Computed values

ZrAg₂KCsS₄ in P2, No. 3 by SCAN+rVV10 -> E_f -1.2 eV/atom
TaPd6Sb in P4/mmm by PBEsol -> E_f -0.4 eV/atom
calcium silver phosphide CaAgP in P6₃/mmc, No. 194 by HSE06 -> E_f -0.8 eV/atom
intermetallic MgGaPd₂ in Fm3̄m, No. 225 by r2SCAN -> E_f -0.7 eV/atom
intermetallic NbCo₄Al in F4̄3m, No. 216 by r2SCAN -> E_f -0.1 eV/atom
intermetallic MnRh₂Al₃ in P4/mmm, No. 123 by HSE06 -> E_f -0.9 eV/atom
ordered Cd₀.₅Hg₀.₅Se in P4/mmm, No. 123 by PET-OMat-S (machine-learned potential) -> E_f -0.3 eV/atom
InLu₃C₂F₄ in Cm, No. 8 by PBEsol -> E_f -2.1 eV/atom
potassium yttrium selenide KYSe₂ in R3m, No. 160 by TPSS (remark: doubtful: it includes the strain energy of another functional's geometry) -> E_f -1.9 eV/atom
Zn₄HgCdS₂Te₄ in C222, No. 21 by PET-MAD-S 1.6 (machine-learned potential) -> E_f -0.6 eV/atom
intermetallic TaV₅Rh₂ in P4̄m2, No. 115 by MACE-MPA-0 (machine-learned potential) -> E_f -0.3 eV/atom
TaGeSi in Cmmm, No. 65 by PET-OMat-S (machine-learned potential) -> E_f -0.3 eV/atom
intermetallic Mo₂PtCu in Pmm2, No. 25 by PBEsol -> E_f -0.1 eV/atom
intermetallic MoRhCu in Imm2, No. 44 by LDA -> E_f -0.1 eV/atom
strontium tin lead silicide Sr₂SnPbSi in Pm, No. 6 by PBEsol -> E_f -0.4 eV/atom
magnesium scandium oxide MgSc₂O in R3m, No. 160 by r2SCAN -> E_f -1.6 eV/atom
Lu₂IClBr₄ in P1, No. 1 by PET-OMat-S+D3(BJ) (machine-learned potential) -> E_f -2.2 eV/atom
intermetallic CoCu₅ in Cmmm, No. 65 by LDA (remark: doubtful: it includes the strain energy of another functional's geometry) -> E_f 0.1 eV/atom
LiSrN in P42/mmc by HSE06 (remark: doubtful: it includes the strain energy of another functional's geometry) -> E_f -0.5 eV/atom
ruthenium iridium nickel silicide RuIrNi₂Si₈ in P4/mmm, No. 123 by HSE06 -> E_f -0.5 eV/atom
zinc bismuth phosphide ZnBiP in I2₁2₁2₁, No. 24 by PBEsol -> E_f 0.1 eV/atom
intermetallic BaSn₂ in Fd3̄m, No. 227 by PBEsol+D3(BJ) -> E_f -0.7 eV/atom
strontium tin sulfide SrSnS₂ in P2₁/m, No. 11 by r2SCAN -> E_f -1.5 eV/atom
ordered Ga₀.₄Al₀.₆As in Cm, No. 8 by PBEsol -> E_f -0.4 eV/atom